First-principles data

the aqueous cleavage of the Si-N bond of Si(NH2)F2-N(SiH3)2 (a cluster model of silicon nitride) by water (helped by NH3), 3 further explicit waters, etchant at 1 mol/L, associative path by r2SCAN-D4/SMD//B3LYP-D4 (remark: this method missed its lab check; in ωB97M-V/SMD it lies below a neighboring minimum, so is no barrier from that side) => Gibbs energy of the second transition state relative to the separated reactants (2 H transfers, 25 °C) 7.8 kJ/mol, Gibbs energy of the fifth transition state relative to the separated reactants (H transfer, 25 °C) -35.4 kJ/mol
aqueous cleavage of the W-O bond of WO$_{2}$(OH)-OWO$_{2}$OH (a cluster model of WO$_{3}$) by oxalic acid, 3 further explicit waters, etchant at 1 mol/L, a path on which the metal first binds the new group by LC-ωPBE-D3(BJ)/SMD//B3LYP-D4 (remark: this method missed its lab check; no saddle was found, so a constrained structure stands in for it; includes the metal's uptake of water; the metal may hold too few waters; forms with a further bridge, which can be much lower, were left out) => Gibbs energy of the second transition state relative to the separated reactants (W-O forms, 25 °C) -15.5 kJ/mol
Ti–N bond cleavage in Ti(OH)$_{3}$-NHTi(OH)$_{3}$ (a cluster model of an oxidized titanium nitride surface) by H$_{3}$PO$_{4}$ in aqueous solution, 3 further explicit waters, etchant at 1 mol/L, a path on which the metal first binds the new group by PBE0-D3(BJ)/SMD//B3LYP-D4 (remark: this method missed its lab check; no saddle was found, so a constrained structure stands in for it; includes the metal's uptake of water; the metal may hold too few waters; forms with a further bridge, which can be much lower, were left out) => Gibbs energy of the second transition state relative to the separated reactants (Ti-N breaks and H transfer, 25 °C) -21.9 kJ/mol
Si-Cl cleavage by HF$_{2}$⁻(aq) in SiH$_{3}$-Cl, 3 further explicit waters, etchant at 1 mol/L, associative path by r2SCAN-D4/SMD//B3LYP-D4 (remark: this method missed its lab check; no saddle was found, so a constrained structure stands in for it) => Gibbs energy of the second transition state relative to the separated reactants (Si-Cl breaks, 25 °C) -17.8 kJ/mol
Si–N bond cleavage in the silicon nitride cluster model Si(NH$_{2}$)$_{2}$(OH)-NH$_{2}$ by HF with H$_{3}$PO$_{4}$ in aqueous solution, 3 further explicit waters, etchant at 1 mol/L, its parts already together, associative path by r2SCAN-D4/SMD//B3LYP-D4 (remark: this method missed its lab check; in ωB97M-V/SMD it lies below a neighboring minimum, so is no barrier from that side) => Gibbs energy of the second transition state relative to the separated reactants (2 H transfers, 25 °C) -51.9 kJ/mol, Gibbs energy of the third transition state relative to the separated reactants (H transfer, 25 °C) -96.7 kJ/mol, Gibbs energy of the fifth transition state relative to the separated reactants (2 H transfers, 25 °C) -119.1 kJ/mol
the aqueous cleavage of the Si-O bond of Si(CF3)(OH)2-OSiH3 (a cluster model of a low-k film or a silane's monolayer) by HF, 3 further explicit waters, etchant at 1 mol/L, associative path by ωB97M-V/C-PCM//B3LYP-D4 (remark: this method missed its lab check; in ωB97M-V/SMD it lies below a neighboring minimum, so is no barrier from that side) => Gibbs energy of the second transition state relative to the separated reactants (H transfer, 25 °C) 30.1 kJ/mol, Gibbs energy of the third transition state relative to the separated reactants (Si-O breaks, 25 °C) 27.2 kJ/mol
the aqueous cleavage of the Si-O bond of Si(NH2)2(OH)-OSiH3 (a cluster model of silicon oxynitride) by HF with HCl, 3 further explicit waters, etchant at 1 mol/L, its parts already together, associative path by r2SCAN-D4/SMD//B3LYP-D4 (remark: this method missed its lab check; in ωB97M-V/SMD it lies below a neighboring minimum, so is no barrier from that side) => Gibbs energy of the second transition state relative to the separated reactants (H transfer, 25 °C) -52.4 kJ/mol, Gibbs energy of the fifth transition state relative to the separated reactants (H transfer, 25 °C) -93.9 kJ/mol, Gibbs energy of the sixth transition state relative to the separated reactants (H transfer, 25 °C) -85.2 kJ/mol
the aqueous cleavage of the Si-O bond of Si(OH)2-O in the ring Si(OH)2O(SiH2O) (a cluster model of strained SiO2) by H3PO4, 3 further explicit waters, etchant at 1 mol/L, associative path by LC-ωPBE-D3(BJ)/SMD//B3LYP-D4 (remark: this method missed its lab check; no saddle was found, so a constrained structure stands in for it) => Gibbs energy of the second transition state relative to the separated reactants (Si-O breaks and 3 H transfers, 25 °C) 8.2 kJ/mol